Calculated properties

crystal  system  method  remark  transition level above valence band of monoclinic HfO2 (+1/-1) [eV]
H-decorated V_O near the interface between the (001) face of monoclinic HfO<sub>2</sub> and amorphous SiO<sub>2</sub>  in the amorphous SiO<sub>2</sub>, 0.6 Å away from interface 1  TASK  one site in one model; its rebonding leaves an atom further out short of a bond; the same calculation in HSE06 missed its lab check  4.54